DFT results

LDA (VWN) predicts that Co3Ni2 (No. 12) has a net spin moment of 1.21 μ_B/atom. When Co0.6Ni0.4 (alloy, Fm-3m) is measured, the saturation moment per atom is 1.33 μB.
PBEsol gives FePt2Cu (No. 47) (+2% strain applied along the [010] axis) a net spin moment of 0.00 μ_B/atom.
LDA predicts that Co2AgCu3 (No. 6) (same cell size and shape as Pt2AgCu3) has a net spin moment of 0.52 μ_B/atom.
PBE+D3(BJ) predicts that Pt2V2S7Te (P3m1) has a net spin moment of 0.11 μ_B/atom.
LDA gives CaHfCo5Ni5 (No. 35) ([010] axis strained by -3.6%, remaining dimensions unchanged) (remark: doubtful) a net spin moment of 0.55 μ_B/atom.
PBE predicts that YScFe4 (No. 216) has a net spin moment of 0.97 μ_B/atom.
PBE+D3(BJ) predicts that VSnS4 (P2/m) (-1.5% biaxial strain in the (100) plane) has a net spin moment of 0.12 μ_B/atom.
PBEsol gives alpha-manganous sulfide (No. 225) (same cell size and shape as MgS) a net spin moment of 2.34 μ_B/atom.
PBE predicts that FeNi3B4 (No. 6) has a net spin moment of 0.09 μ_B/atom.
r²SCAN predicts that Fe2RhCo (Cmmm) has a net spin moment of 2.26 μ_B/atom.
HSE03 gives FeAlO3 (No. 155) a net spin moment of 0.00 μ_B/atom. Experiment gives FeAlO3 (orthorhombic, Pna21) a saturation moment per atom of 0.08 μB (powder, approximate, spontaneous magnetization per Fe).
RPBE predicts that HfNbV2O8 (No. 12) ((100)-plane biaxial strain: +2.4%) has a net spin moment of 0.25 μ_B/atom.
LDA predicts that Fe2CoPd (No. 10) has a net spin moment of 1.85 μ_B/atom.
WC gives MoTiCr2N4 (P2/m) a net spin moment of 0.51 μ_B/atom.
PBEsol predicts that VSi3C4 (No. 156) (same cell size and shape as NbSi3C4) has a net spin moment of 0.08 μ_B/atom.
r²SCAN predicts that Fe3SO6 (R3) (at 10 GPa) has a net spin moment of 0.40 μ_B/atom.